Mn diffusion along the coincidence interface of Ru(0001) with β-Si3N4(0001), lattices matched 25:3 by surface cells, in-plane rotation 30°, Si₃N₄ lattice strained to fit by 2.6% and 2.6% | GGA-PBEsol (remark: the same calculation in r2SCAN missed its lab check; an idealized interface) | substitutional manganese energy relative to the most stable manganese state there 0.00 eV | energy of substitutional Mn paired with an Ru-site vacancy, relative to the lowest-energy Mn state there 1.04 eV | Mn interstitial(cy) energy relative to the Mn ground-state configuration there 0.77 eV